First-principles data

| Crystal | System | Theory | Remark | Result |
|---|---|---|---|---|
| Mg in place of one Pd atom in the top plane of the Pd(100) surface | - | BEEF-vdW on rescaled rev-vdW-DF2 geometries | the same calculation in rev-vdW-DF2 missed its lab check on pure metals | substitutional energy of Mg at the Pd site (μ_Mg and μ_Pd from the pure solids) -1.97 eV; segregation energy relative to the equivalent site 3.9 Å below the surface (negative if this site is favored) 0.20 eV |
| In_Rh substitutional defect 3.3 Å beneath the Si-terminated MnP-type RhSi(011) surface | crystal axes b, a, c in order of increasing length | RPBE on rescaled rev-vdW-DF2 geometries | the same calculation in rev-vdW-DF2 missed its lab check on pure metals; a whole plane shifted sideways, so it may depend on the slab's size | In-on-Rh defect formation energy E_f (chemical potentials: gas-phase InH3 − 3/2 H2 for In, elemental solid for Rh) 1.03 eV |